Computed values

Cs2HgTiF6 (Fm-3m) was studied in r²SCAN+U, where its density equals 4.69 g/cm³ and its energy above competing phases equals 87 meV/atom.
Within r2SCAN, cubic AcCu3Mn4O12 (Im-3, cubic) is found to have a density of 6.97 g/cm³, an energy above competing phases of 15 meV/atom, a cohesive energy of 4.99 eV/atom and a states at Fermi level of 0.20 per eV per atom.
scheelite-type RbOsO4 was studied in r2SCAN, where its density equals 4.97 g/cm³ and its cohesive energy equals 4.77 eV/atom.
cubic Ra2AlNbO6 (Fm-3m, cubic) was studied in r2SCAN, where its density equals 8.36 g/cm³, its energy above competing phases equals 82 meV/atom and its cohesive energy equals 6.08 eV/atom.
hexagonal Y2MgN (P63/mmc, hexagonal) was studied in r2SCAN, where its density equals 4.06 g/cm³, its energy above competing phases equals 116 meV/atom, its cohesive energy equals 4.60 eV/atom and its states at Fermi level equals 0.47 per eV per atom.
hexagonal ordered Hf0.5Zr0.5N (P63/mmc, hexagonal) was studied in r2SCAN, where its density equals 10.45 g/cm³, its cohesive energy equals 7.32 eV/atom and its states at Fermi level equals 0.15 per eV per atom.
triclinic Mo3Se2I2 (P1, triclinic) (spin polarisation off) was studied in r2SCAN, where its density equals 6.62 g/cm³ and its cohesive energy equals 4.00 eV/atom.
NiOs2Ir2 (I4/mmm) was studied in r2SCAN, where its density equals 20.29 g/cm³, its energy above competing phases equals 69 meV/atom, its cohesive energy equals 6.97 eV/atom and its states at Fermi level equals 0.98 per eV per atom.
Within r2SCAN, Sr2PO3F3 (P-1) is found to have a density of 4.06 g/cm³, an energy above competing phases of 13 meV/atom and a cohesive energy of 5.49 eV/atom.
triclinic Si2IBr4 (P-1, triclinic) was studied in r²SCAN+D4, where its density equals 3.30 g/cm³ and its energy above competing phases equals 193 meV/atom.
orthorhombic ScNiP (Pnma, orthorhombic) was studied in PBE, where its density equals 5.31 g/cm³, its energy above competing phases equals -135 meV/atom, its cohesive energy equals 5.34 eV/atom and its states at Fermi level equals 0.06 per eV per atom.
Within r²SCAN+rVV10, Na8Li25F33 (I4/mmm) is found to have a density of 2.74 g/cm³, an energy above competing phases of 41 meV/atom and a cohesive energy of 4.30 eV/atom.